HSE06 ΔSCF gives a Si atom (bonded to 4 Si at 2.35 to 2.42 Å; 1.3 Å from the defect's centre; 0.5 Å into the Si from the interface) at an O vacancy (charge 0; 0.6 Å into the amorphous SiO2 from the interface) in a stack of SiO2 on Si(110) (remark: atoms' shifts narrowly missed their lab check; one small model of the interface; the frozen core made Si's shifts 12% too large in test molecules) a Si 2p CLS vs. the average BE inside defect-free Si of 0.05 eV.